[HSEsol] Zr5Sn3C (P63/mcm, No. 193), Sb atom occupying a Sn lattice site, site fraction 1/12: DOS within ~0.4 eV of E_F = 0.423 states/eV per atom